Simulation summary

With transition-state theory on optB88-vdW//r²SCAN+rVV10 (no better than guessing on published processes), we obtain for the initial uptake of GaCl3 with no inhibitor on pair of bare Mo(110) and, as its reference, amorphous Al2O3 with 7.2 OH/nm² (partial pressure of the precursor: 10 Pa) (remark: r2SCAN+rVV10 missed its lab check on sticking probabilities; first steps on ideal surfaces, not a film's selectivity; one patch of a glass that a learned potential made; the slab has a lower form; this approach missed its lab check on selectivity; uptake on Al2O3 may be too high; uptake on Mo(110) may be too high) a log10 of the relative uptake rate on Mo(110) versus Al2O3 at 350 °C of 0.1.